Calculated properties

compound, symmetry, case, method, remark, result, experiment
LiNbO3-type lithium tantalate, -, under uniaxial strain of +1.5% in the [0001] direction, DFT (PBEsol), -, calculated minimum direct energy gap 3.772 eV, unstrained LiTaO3 (R3c): smallest direct gap = 4.9 eV (298 K)
NaBeAs, P-6m2, -, HISS, -, calculated minimum direct energy gap 2.350 eV, -
gallium orthoarsenate, Cmmm, in the unit cell of AlAsO4, TPSSh, -, calculated minimum direct energy gap 2.795 eV, -
AlBN2, Pmn2_1, P = 4 GPa, DD-RSH-CAM, -, calculated minimum direct energy gap 6.892 eV, -
iodine trifluoride, Cmc2_1, -, HSE06+D3(BJ), doubtful: the cell's symmetry or starting geometry may have kept it from a lower structure, calculated minimum direct energy gap 3.808 eV, -
LiHfPdAl, F-43m, -, hybrid DFT (HSE06), -, calculated minimum direct energy gap 1.610 eV, -
cadmium telluride, P4_2/mnm, -, DFT (r2SCAN), -, calculated minimum direct energy gap 1.281 eV, "CdTe (zincblende, F-43m): band gap = 1.56 eV (300 K)"
Na2PtSe2, Cmc2_1, under uniaxial strain of +1.2% in the [010] direction, evGW@r²SCAN, -, calculated minimum direct energy gap 2.892 eV, -
SrAsPN4, Cc, on the lattice of CaAsPN4, SCAN, -, calculated minimum direct energy gap 3.876 eV, -
GaAl5P3Sb3, Pmm2, -, mBJ, -, calculated minimum direct energy gap 0.815 eV, -
α-tin(II) sulfide, Pnma, biaxially strained by +3% in the (001) plane, HISS, -, "calculated minimum direct energy gap 2.115 eV; E_strain 5.345 meV/atom; average in-plane normal stress (+ tensile, − compressive) 1.085 GPa", "unstrained SnS (orthorhombic, Pnma): smallest direct gap = 1.3 eV (bulk)"
ordered Sn0.5Si0.5O2, I-4, under uniaxial strain of -3.6% in the [100] direction, DD-RSH-CAM, -, calculated minimum direct energy gap 8.335 eV, -